| crystal | method | cell volume per atom [Å3/atom] |
|---|---|---|
| Chevrel-phase NdMo6S8 | PET-OMat-S (machine-learned potential) | 19 |